DFT results

## asymmetric 87° grain boundary (1 -1 4)/(-1 1 -1) in L10 TiAl
DFT-r2SCAN results
remark: without spin, though a magnetic state lies lower; its electronic or magnetic state is unsure
excess volume per area: 0.24 Å
shortest Al-Al distance: 2.53 Å
shortest Al-Ti distance: 2.59 Å
shortest Ti-Ti distance: 2.46 Å

## (0001)-oriented α-quartz SiO2 with 2 Cl in place of each of 1.4 O atoms per nm² of its originally bare, siloxane-bridged surface, A = 1.44 nm² per surface cell
HSE06//r2SCAN+rVV10 results
remark: a rebuilt layer, which a real surface needn't reach
highest occupied level of the slab's upper half (relative to vacuum): -9.21 eV
lowest unoccupied level of the slab's upper half (relative to vacuum): -1.50 eV

## calcium and niobium co-doped HfO2, monoclinic P21/c polymorph, 3.12% and 6.25% of cation sites respectively, zero external stress, random alloy modelled by one Hf29Nb2CaO64 SQS
r2SCAN+rVV10 results
mean Born effective charge of Nb: 6.16 e
mean Born effective charge of Hf: 5.17 e
mean Born effective charge of Ca: 2.53 e
mean Born effective charge of O: -2.57 e

## Au(111) with 0.9×10¹⁴ cm⁻² Cl adsorbed on the terrace, etch step *AuCl + *Cl → AuCl2(g) (the Au is an adatom, and takes Cl from the terrace), A = 1.16 nm² per surface cell
rev-vdW-DF2//r2SCAN+rVV10 results
remark: not checked against measurements; its electronic state is in doubt; the open-shell product is less sure; the saddle may be that of another motion
overall barrier (largest rise from any state to a later one, desorption included): 2.47 eV

## 4H-silicon carbide, Co_Si, h configuration on the Si sublattice, M(q = 0) = 3 μ_B, M(q = -1) = 4 μ_B, with the q = 0 state metastable
DD-r2SCAN + one-dimensional multiphonon theory with HSE06 coupling results
remark: the spin is unsure; from an extrapolated curve; other routes probably dominate; such values missed their lab check badly, and real capture can be far faster
direct multiphonon capture cross-section at 300 K (hole capture at charge -1): 3.3e-16 cm²

## V6Si5 [Ibam, #72]
r2SCAN+rVV10//rev-vdW-DF2 results
remark: only collinear orders in a small cell were searched
net magnetic moment per formula unit: 1.26 μB
largest atomic moment: 0.93 μB

## diamond cubic Si [Fd-3m], Al on Si's site next to a vacancy of Si, charge +1, atom: Al with 6 Si at 2.77 to 2.83 Å, part of the defect
HSE06 ΔSCF on r2SCAN geometries results
remark: such values missed their lab check, which had only other elements; HSE06 may give another structure; one k-point can split like atoms by about 0.3 eV
core-level Al 2p binding-energy shift (relative to Al on Si's site at charge -1): 2.18 eV

## indium gallium zinc oxide [R3m, #160], Ta_Zn, ordered structure, +3 charge state
DFT-PBEsol results
remark: its small supercell probably lowers the symmetry
distance from Ta to O (the 3 nearest O): 1.88 Å
stretching force constant between Ta and O (the 3 nearest O): 22.4 eV/Å²
distance from Ta to O (the 4th nearest O): 1.89 Å
stretching force constant between Ta and O (the 4th nearest O): 19.5 eV/Å²
distance from Ta to O (the 5th nearest O): 2.29 Å
stretching force constant between Ta and O (the 5th nearest O): 0.4 eV/Å²

## ullmannite nickel antimony sulfide, structure optimized with r2SCAN
LAK results
product ρλ of resistivity and mean free path (constant mean free path): 30.9 ×10⁻¹⁶ Ω m²

## hydroxylated β-Ga2O3(010), with 5.8 terminal OH and 5.8 bridging OH per nm², after replacing 5.8 OH per nm² by Br, 1.37 nm² cell
r2SCAN+rVV10 results
remark: from a provisional projection
mean ICOHP of the intact back bonds to O before the modification (surface Ga bonded to 1 Br of the added atoms): -5.33 eV
mean ICOHP of the intact back bonds to O after the modification (surface Ga bonded to 1 Br of the added atoms): -5.33 eV

## gaseous GeMe2(NHMe), name: dimethyl(methylamido)germanium
ωB97M-V//ωB97X-D3(BJ) results
remark: not checked against measurements
adiabatic ionization energy: 5.76 eV

## scandium-doped wurtzite GaN (33.3% of cation sites), biaxially strained (+2%) (0001) film, single Ga32Sc16N48 SQS, coherent polarization reversal through the layered hexagonal phase
DFT-PBEsol results
remark: not checked against measurements
switching barrier: 200.3 meV per formula unit
energy of the reversed state relative to the start, with the dopants left in place: 0.6 meV per formula unit

## loss of one H atom from adsorbed CH3OH to the Ru(10-15) surface, leaving CH2OH* and H*
r2SCAN+rVV10//rev-vdW-DF2 results
remark: not checked against measurements
reaction energy (each species adsorbed separately): -0.52 eV

## bare Mo(110), reaction Mo(NtBu)2(NMe2)2 → Mo(NtBu)(NMe2)2* + NtBu* (Mo(NtBu)2(NMe2)2 = bis(tert-butylimido)bis(dimethylamido)molybdenum) at a full inhibitor layer of 3-hexyne (bound by hexyne → C6H9* + ½ H2; 3.3 per nm²), less one molecule per cell,, 1.54 nm² cell, gas at 10 Pa
transition-state theory on optB88-vdW//r2SCAN+rVV10 results
remark: not checked against measurements; a higher saddle may lie on the way; from a constrained structure, not a true saddle; the inhibitors move aside, over an unknown barrier; with estimated vibrations
log10 of the rate constant of the reaction from the adsorbed state in s⁻¹ (250 °C): -22.8

## F⁺ fragment ion production via e⁻ + SiF2Cl2 → SiFCl2 + F⁺ + 2e⁻ in the gas phase
PBE0-D3(BJ)//ωB97X-D3(BJ) results
remark: not checked against measurements
thermochemical threshold energy at 0 K: 23.91 eV

## Al(N(CH3)3) adsorbed on Cu(111)
rev-vdW-DF2 results
remark: this method missed its lab check
formation energy (against Al(s), CH4(g), NH3(g) and H2(g)): 1.63 eV

## initially bare InP(110), after adsorbing 8.2 F per nm², 1.47 nm² cell
r2SCAN+rVV10 results
remark: a rebuilt layer, which a real surface needn't reach
mean Bader charge (added F bonded to 2 In): -0.77 e
mean F-In bond length (added F bonded to 2 In): 2.152 Å

## β-silicon nitride, Pt_Si, defect charge of 0
DFT-r2SCAN results
remark: such values missed their lab check
initial-state N 1s binding-energy shift from the perfect crystal (one atom 1.9 Å from the defect's centre): 0.85 eV
initial-state N 1s binding-energy shift from the perfect crystal (mean over 2 atoms 2.0 Å from the defect's centre): -0.10 eV
initial-state N 1s binding-energy shift from the perfect crystal (one atom 2.1 Å from the defect's centre): 0.26 eV
initial-state N 1s binding-energy shift from the perfect crystal (one atom 2.5 Å from the defect's centre): 1.48 eV
initial-state N 1s binding-energy shift from the perfect crystal (mean over 2 atoms 3.2 Å from the defect's centre): 0.24 eV
initial-state N 1s binding-energy shift from the perfect crystal (mean over 2 atoms 5.1 Å from the defect's centre): 0.30 eV

## clean, unfunctionalized surface of amorphous Al2O3, reaction [C4H12NSi]* + Hf(NMe2)4 → NMe2* + [C4H12NSi]Hf(NMe2)3* (Hf(NMe2)4 = tetrakis(dimethylamido)hafnium) at a full inhibitor layer of (dimethylamino)trimethylsilane (bound by SiMe3(NMe2) → SiC4H12N* + CH3*; 0.9 per nm²), slab cell with a surface area of 1.11 nm²
r2SCAN+rVV10 results
remark: not checked against measurements; a higher saddle may lie on the way; an unconfirmed saddle; one patch of a glass that a learned potential made
transition-state energy (relative to the separated reactants): 0.02 eV
activation barrier (from the adsorbed state): 1.12 eV

## bare Ge(100), with buckled dimers (p(2×2)), N atom (in C9H24HfN3; bonded to 2 C and Hf) of the adsorbed product of the step Hf(NEtMe)4 → Hf(NEtMe)3* + NEtMe*, coverage 0.78 per nm²
r2SCAN on r2SCAN+rVV10 geometries results
remark: the product may have lower forms
Bader charge of N (ground state): -1.26 e
Bader charge of N (with the core hole, counting its charge): -1.19 e
adsorbate's gain of Bader electrons with the core hole (which overstates the charge transfer): 0.42

## the gas-phase dissociative ionization e⁻ + SiHMeCl2 → SiHMeCl + Cl⁺ + 2 e⁻
ωB97M-V//ωB97X-D3(BJ) results
remark: not checked against measurements
thermochemical threshold energy at 0 K: 17.90 eV

## a-In–Ga–Zn–O with cation ratio In:Ga:Zn = 1:1:4, O atom (bonded to 1 Ga and 3 Zn at 1.82 to 2.13 Å), undefected host, quenched structure no. 3
HSE06 on r2SCAN geometries results
remark: such values missed their lab check; a learned potential made the glass; the sign means little, as η is near 1
quadrupole coupling C_Q of ¹⁷O: 2.82 MHz

## zincblende SiGe, Hg_Si, an ordered alloy, charge -2, atom: Si with 4 Ge at 2.37 to 2.41 Å, 3.9 Å from the defect
PBEsol ΔSCF on r2SCAN geometries results
remark: such values missed their lab check; one k-point can split like atoms by about 0.3 eV; the frozen core may make Si's shifts 10 to 20% too large
core-level Si 2p binding-energy shift (relative to the perfect crystal): -0.55 eV

## gas-phase reaction TaCl4(NiPr2) → TaCl4(NHiPr) + propene
transition-state theory on CCSD(T)//PBE0-D3(BJ) results
remark: not checked against measurements
log10 of the high-pressure rate constant in s⁻¹ (200 °C): -7.9
log10 of the high-pressure rate constant in s⁻¹ (300 °C): -4.1
log10 of the high-pressure rate constant in s⁻¹ (400 °C): -1.3

## brookite TiO2 alloyed with Te on the Ti sublattice (1 Te per 16 formula units), at zero stress
HSE06 on r2SCAN+rVV10 geometries results
remark: the same calculation in r2SCAN+rVV10 missed its lab check; these methods wrongly put other TiO2 phases below rutile; the brookite cell's phonons weren't tested
energy relative to the rutile phase: -45.4 meV per formula unit

## an isolated pair of neutral Y and Lu atoms, lowest electronic state found, positive if the Lu end is positive
scalar-relativistic r2SCAN results
dipole moment (0.35 Å apart): -1.98 D
dipole moment (0.4 Å apart): -0.23 D
dipole moment (0.45 Å apart): 2.88 D
dipole moment (0.5 Å apart): -0.38 D
dipole moment (0.6 Å apart): -1.88 D
dipole moment (0.7 Å apart): -2.00 D

## N2H4 adsorbate on a bare m-HfO2(-111) slab, undissociated, 0.76 molecules/nm²
HSE06-D3//r2SCAN+rVV10 results
adsorption energy (negative if bound): -1.97 eV

## organosilicate glass (SiCOH) with one methyl group to each Si (modelled as Si22C22O33H66), one Ne atom, at one cell's lowest site, centred 2.48 Å from the nearest atom of the undisturbed glass, closest contact Ne to H 2.69 Å
rev-vdW-DF2 on r2SCAN+rVV10 geometries results
remark: not checked against measurements; the glass is a bond-switching model
solution energy (from the free gas, negative if bound): -0.09 eV

## short-circuited Ru(0001)/Pca2_1-Hf0.5Zr0.5O2(111)/Ru(0001) heterostructure, 6 cation planes thick, ordered alloy, hcp Ru strained to fit the film, abrupt single-domain model, polarization counted from cubic fluorite, with La in place of all the outermost cations and 1/2 O removed for each outermost cation at its top interface, polarized away from the top interface, at the interface that the polarization points away from
r2SCAN+rVV10 results
remark: not checked against measurements; the film reconstructed here
distance from the film's outermost cations to the electrode's first plane: 3.07 Å
buckling of the electrode's first plane: 0.19 Å
Bader charge of the nearer half of the electrode: 0.78 e/nm²
mean Bader charge of the film's outermost O: -1.20 e
greatest height of the film's O beyond its outermost cations: 1.50 Å

## Zn,O-codoped wurtzite Al0.75Sc0.25N with 2.08% of the cation sites occupied by Zn and 2.08% of the anion sites by O, zero external stress, random alloy modelled by one Al35Sc12ZnN47O SQS
r2SCAN+rVV10 results
remark: this method missed its lab check
optical permittivity perpendicular to c: 4.80
optical permittivity along c: 4.99

## bare monoclinic WO3(001), ordered monolayer of the carboxylic acid C13H10O2 (R-COOH → RCOO* + H*, R = biphenyl-4-yl, H* on a surface anion)
r2SCAN+rVV10 on rev-vdW-DF2 geometries results
remark: this kind of calculation missed its lab check; at one density or more, protons moved, so the layer isn't quite the equation's product
packing density with the lowest energy per molecule (out of 1.84 and 3.69): 3.69 molecules/nm²

## H-covered AlN(0001)-2×2 with N adatoms, reaction Ga(CH3)3(g) + H* → Ga(CH3)2* + CH4(g) (exchange with a surface group; the molecule's C atom bonds to the surface group's H atom, and the rest of the molecule stays on the surface) at a surface N adatom, 1.00 nm² cell
HSE06-D3(BJ)//r2SCAN+rVV10 results
remark: not checked against measurements; a higher saddle may lie on the way
activation barrier (from the adsorbed state): 1.59 eV
transition-state energy (relative to the separated reactants): 0.39 eV
reverse barrier (from the adsorbed products): 1.72 eV